Task: estimate the optB88-vdW on rev-vdW-DF2 geometries result for an ordered monolayer of the phosphonic acid C11H26NO3P (R-PO(OH)2 → RPO3H* + ½ H2, R = 11-aminoundecyl) on unmodified RuAl (110) surface (remark: not checked against measurements; r2SCAN+rVV10's magnetism here may be an artefact; a small difference, which magnifies errors).
Answer: reaction energy per added molecule (on going from 3.19 to 3.99 per nm², negative if favourable) -3.0 eV

Q: What does PBEsol give for Pca2_1 Hf$_{0.5}$Zr$_{0.5}$O$_2$:(Gd,Si) with 6.25% Gd and 3.12% Si on the cation sublattice and 1.56% charge-compensating V_O on the O sublattice (zero stress, single Zr$_{15}$Hf$_{14}$Gd$_2$SiO$_{63}$ SQS, single domain, axis 1 ∥ long axis, axis 3 ∥ P (fluorite reference)) (remark: not checked against measurements)?
A: The piezoelectric constant e33 is -0.65 C/m², the piezoelectric constant e31 is -0.69 C/m², the piezoelectric constant e32 is -0.96 C/m², the piezoelectric constant e15 is 0.06 C/m² and the piezoelectric constant e24 is 0.82 C/m².

Task: estimate the PBEsol on rescaled r²SCAN geometries result for the C-N interstitial pair in Rh (space group No. 225) (supercell of 108 sites, d(C–N) = 4.67 Å, no host neighbors in common, CN(C–Rh) = 6, CN(N–Rh) = 6) (remark: not checked against measurements).
Answer: binding energy (positive if they attract) -0.027 eV

Task: estimate the PBEsol ΔSCF on r²SCAN+rVV10 geometries result for a C atom (bonded to 3 H and Al, and to Hf of the surface) of intact adsorbed AlHMe2 on hydroxylated monoclinic HfO2(-111), with 2.3 terminal OH and 2.3 bridging OH per nm² (coverage 0.76 per nm²) (remark: not checked against measurements; a bond of the surface opens).
Answer: core-level C 1s binding-energy shift (relative to C bonded to 3 H and Al in gaseous AlHMe2) -1.43 eV

Q: What does optB88-vdW//rev-vdW-DF2 give for the reaction Mo((CH3)3CN)2(N(CH3)2)2* → Mo((CH3)3CN)2(CH3NCH2)(N(CH3)2)* + H* on Mo(321) precovered with 3.0 N(CH3)2 per nm² (A = 1.67 nm²) (remark: the same calculation in rev-vdW-DF2 missed its lab check on clean surfaces' barriers; the program warned about an electronic state; an adsorbed state may be short-lived; further bonds break past the saddle)?
A: The activation barrier from the adsorbed reactant is 1.47 eV.

Task: estimate the PBEsol + Kubo-Greenwood result for randomly distributed substitutional Ga on Ta sites in Ta (space group No. 229) (defect-to-lattice-site ratio 12.0:100, frozen ions, orientationally averaged).
Answer: residual resistivity 61.9 μΩ cm and residual resistivity per defect concentration 5.2 μΩ cm per % of sites

Q: What does r²SCAN on HSE06 geometries give for the Sn-vacancy pair (Sn$_{\mathrm{Ga}}$–Va$_{\mathrm{As}}$) in AsGa (charge +1, spin 1/2, about Cs symmetry, nucleus: As with 3 Ga at 2.44 to 2.46 Å and 1 Sn at 2.73 Å, 5.99 Å from the atom with the most spin) (remark: this charge is never the stable one)?
A: The quadrupole coupling eQVzz/h of ⁷⁵As is 23.6 MHz and the net spin on the atom (in its Voronoi cell) is 0.083 electrons.

Q: What does HSE06 give for Ru substituting for Zr (Ru$_{\mathrm{Zr}}$) in monoclinic O$_2$Zr (charge -1, spin 1/2, about C1 symmetry, nucleus: Ru with 6 O at 1.99 to 2.23 Å, part of the defect and with the most spin) (remark: transition-metal guests' couplings missed their lab check; the orbital term is left out, and may be large)?
A: The isotropic ¹⁰¹Ru hyperfine coupling a is 73.3 MHz and the axial ¹⁰¹Ru hyperfine coupling b (A∥ = a + 2b) is 29.2 MHz.

Task: estimate the r2SCAN result for an In atom (bonded to 6 O; 3.62 Å from the defect) at interstitial H (charge -1; as H on metal; nearest metals In at 1.7 Å, Zn at 1.8 Å, In at 2.1 Å, In at 3.3 Å and In at 3.4 Å) in indium zinc oxide (amorphous, 2 In per 1 Zn) (remark: such values missed their lab check, which had only other elements; a learned potential made the glass; usually not the lowest form at this charge; the sign means little, as η is near 1).
Answer: quadrupole coupling C_Q of ¹¹⁵In 224 MHz and field-gradient asymmetry η 0.91

Task: estimate the DLPNO-CCSD(T)/CBS//B3LYP-D4 plus ωB97M-V/SMD solvation result for Si-H oxidation in SiH(SiH$_3$)$_2$-H by H$_2$O$_2$ with HF in water (Si cluster model) (one-step oxidation mechanism, with 3 additional explicit waters, etchant as a preformed complex at 1 M) (remark: this method missed its lab check).
Answer: Gibbs energy of the transition state relative to the separated reactants (Si-O forms, H-O forms, Si-H breaks, O-O breaks and 4 H transfers, 25 °C) 145.8 kJ/mol

Q: What does r2SCAN give for a Ga atom (bonded to 5 O; 2.43 Å from the defect) at interstitial H (charge -1; as a hydroxyl; nearest metals Ga at 2.3 Å, Ga at 2.4 Å, Ga at 2.6 Å, Ga at 3.0 Å and In at 3.3 Å) in indium gallium oxide (amorphous, 1 In per 2 Ga) (remark: not checked against measurements; a learned potential made the glass; metals trap two of the electrons, and in HSE06 such forms are almost never as stable as charge +1; without the cell's charged background, about 0.2 eV higher per unit of positive charge; with the core hole its sign may differ)?
A: The initial-state Ga 1s binding-energy shift (relative to its element's mean in the defect-free film) is 0.14 eV and the initial-state Ga 1s binding-energy shift (relative to the same atom without the defect) is 0.27 eV.

Q: What does rev-vdW-DF2 give for CHCHCC(O)CH2CH2CC adsorbed on Ir(100)?
A: The net Bader charge on the adsorbate is -1.18 e, the work function change on adsorption (one adsorbate per 1.19 nm²) is -1.12 eV and the highest harmonic wavenumber of the adsorbate is 3026 cm-1.

Task: estimate the r2SCAN result for an O atom (bonded to 1 In and 3 Zn; 3.83 Å from the defect) at an O vacancy (charge +2; the missing O was bonded to 2 In and 2 Zn; nearest metals Zn at 2.0 Å, In at 2.4 Å, Zn at 2.6 Å, In at 2.9 Å and Zn at 3.3 Å) in indium zinc oxide (amorphous, 1 In per 5 Zn) (remark: such values missed their lab check; a learned potential made the glass).
Answer: quadrupole coupling C_Q of ¹⁷O -2.33 MHz and field-gradient asymmetry η 0.76

Q: What does r2SCAN give for an O atom (bonded to 1 Ga and 2 Zn; 2.98 Å from the defect) at an O vacancy (charge +2; the missing O was bonded to 2 Ga and 1 Zn; nearest metals Ga at 2.3 Å, Zn at 2.3 Å, Ga at 2.4 Å, Ga at 3.1 Å and Ga at 3.4 Å) in amorphous Ga-Zn oxide (Ga:Zn = 2:1) (remark: such values missed their lab check; a learned potential made the glass; the sign means little, as η is near 1)?
A: The quadrupole coupling C_Q of ¹⁷O is -3.74 MHz and the field-gradient asymmetry η is 0.92.

Task: estimate the RPBE//r²SCAN+rVV10 result for the reaction O-H* + O-AlMe(OiPr)* → (O)2Al(OiPr)* + CH4 (later ligand exchange; following O-H* + AlMe2(OiPr) → O-AlMe(OiPr)* + CH4; the grafted Al is bonded to one O and one OH of the surface) on α-cristobalite SiO$_2$(101) with a single-silanol density of 4.9 nm⁻² (simulation cell of area 1.63 nm²) (remark: not checked against measurements).
Answer: reaction energy (to the separated products) -0.82 eV, reaction energy (to the adsorbed products, before desorption) -0.76 eV and desorption energy of the gaseous product -0.06 eV

Task: estimate the PBEsol on r²SCAN geometries result for an added Be atom in a-Zr$_{41}$Si$_{11}$N$_{48}$ (starting positions at the largest voids, after relaxation, mean over sites) (remark: not checked against measurements; a learned potential made the glass; the glass settled further at some sites).
Answer: solution energy (against bulk Be) -0.48 eV